DFT results

DFT (r2SCAN) gives Te diffusing along the Σ11 (113)[1-10] STGB of fcc Rh (remark: this method missed its lab check) an energy of substitutional Te above the most favourable Te configuration there of 0.00 eV and an excess energy of the Te_Rh–V_Rh defect complex over the most favorable Te state there of 0.93 eV.